DFT results

| compound | space group | theory | result |
|---|---|---|---|
| C2HgO6Sc | P-1 | r²SCAN | m*_DOS (electrons) 10 m0; effective density of states in the conduction band at 300 K 8.5e+20 cm⁻³; ΔE to next CB 1.07 eV; effective mass (holes) 3.8 m0; mh* (DOS) 4.6 m0; Nv at 300 K 2.5e+20 cm⁻³ |
| Ti5Mn4Pd | P4/mmm | r²SCAN | largest sphere-integrated spin magnetisation 2.17 μB |
| C26H22N4O2 | P-1 | r2SCAN+rVV10 | electric field gradient Vzz at O 14.6 ×10²¹ V/m²; quadrupole asymmetry parameter for oxygen 0.62; O NQCC (absolute value) 9.06 MHz; highest pure quadrupole resonance frequency of oxygen 2.55 MHz |
| AgBiO4Zn | Imma | r²SCAN | real part of the dielectric constant at a wavelength of 633 nm 4.4; imaginary part of the dielectric constant at a wavelength of 633 nm 3.2 |
| Ba2InO3Br | P4/nmm | r²SCAN | electric field gradient Vzz at In 3.61 ×10²¹ V/m²; quadrupole asymmetry parameter for indium 0.00; In NQCC (absolute value) 67.4 MHz; highest pure quadrupole resonance frequency of indium 11.2 MHz; electric field gradient Vzz at Br 4.22 ×10²¹ V/m²; quadrupole asymmetry parameter for bromine 0.00 |
| CrO6Pb2U | C2/m | r2SCAN+U | total magnetic moment per atom 0.00 μ_B/atom |
| Zr3Sn | Cmcm | r²SCAN | average imaginary part of the interband relative permittivity (800–2500 nm) 40 |
| NaPaS4Tl2 | P2/m | r2SCAN+rVV10 | average Bader volume of Na 9.0 Å3; average Bader volume of Tl 29.8 Å3; average Bader volume of Pa 19.0 Å3; average Bader volume of S 29.9 Å3 |
| PdPt2Zn | Cmmm | r²SCAN | electronic density of states at the Fermi level N(EF) 0.77 per eV per atom |
| Ba2BiCu4O8 | Cmmm | r2SCAN+U | atomic volume 13.9 Å³/atom |
| Al7Ge4La2Ni | P-42_1m | r²SCAN | electronic density of states at the Fermi level N(EF) 0.23 per eV per atom |
| lutetium orthoaluminate | I4/mcm | HSE06 | computed minimum vertical gap between the valence and conduction bands 5.68 eV; computed energy gap including spin-orbit interaction 5.64 eV |
| AgCl3Mn | R-3 | HSE06 | maximum absolute local magnetic moment on Mn (atomic-sphere integration) 4.50 μB |
| HRbSe3Si | C2/m | r2SCAN+rVV10 | electron effective mass 0.53 m0 |
| BNi3Si | C2/m | r²SCAN | optical reflectivity R at 450 nm 47 %; optical reflectivity R at 550 nm 52 %; optical reflectivity R at 633 nm 55 %; optical reflectivity R at 650 nm 56 % |
| C20H24Cl6Sn2 | P-1 | r2SCAN+rVV10 | energy above the convex hull 88 meV/atom; cohesive energy Ec 4.57 eV atom⁻¹; density ρ 1.99 g/cc; energy of formation including the spin-orbit interaction -0.244 eV atom⁻¹ |
| CdFrP | P4/nmm | r2SCAN+rVV10 | mh (∥ ab) 0.40 m0; hole effective mass along [001] 16 m0 |
| Zr5Pb3Si | P63/mcm | r²SCAN | Zr 4d projected DOS at the Fermi level (states/eV per Zr atom) 0.88; Pb 6s projected DOS at the Fermi level (states/eV per Pb atom) 0.010; Pb 6p projected DOS at the Fermi level (states/eV per Pb atom) 0.12; Si 3p projected DOS at the Fermi level (states/eV per Si atom) 0.20 |
| Au7Sn | C2/m | r²SCAN | 11 component of the elastic stiffness tensor in Voigt notation 154 GPa; 12 component of the elastic stiffness tensor in Voigt notation 127 GPa; 13 component of the elastic stiffness tensor in Voigt notation 120 GPa; 22 component of the elastic stiffness tensor in Voigt notation 146 GPa; 23 component of the elastic stiffness tensor in Voigt notation 127 GPa; 33 component of the elastic stiffness tensor in Voigt notation 147 GPa |
| Ge4La2Rh3Ti | P-4m2 | r²SCAN | optical reflectivity R at 450 nm 43 %; optical reflectivity R at 550 nm 47 %; optical reflectivity R at 633 nm 53 %; optical reflectivity R at 650 nm 54 % |
| AgAsSe | Pnma | r2SCAN+rVV10 | ε″ (interband, 3 eV) 9.6; ε″ (interband, 5 eV) 5.7 |
| NaNbB4 | P6/mmm | r²SCAN | ε″ (interband, 3 eV) 9.8; ε″ (interband, 5 eV) 9.5 |
| Al6Ge5 | R-3c | r²SCAN | dE_g/dP 11.6 meV/GPa; computed bandgap volume deformation potential αV -0.85 eV; computed V(∂Eg^dir/∂V) -2.45 eV; bulk modulus of elasticity 73.9 GPa |
| CaSb10O10S6 | C2/c | r²SCAN | average Bader charge of Ca 1.66 e; average Bader charge of Sb 1.68 e; average Bader charge of O -1.31 e; average Bader charge of S -0.91 e |